Computed values

Formula; Symmetry; Method; ω_p,c [eV]
monoclinic In2GaC; P2_1/c; DFT (r2SCAN); 6.59
Ac2Sb3S2; Cmcm; DFT (r2SCAN); 5.27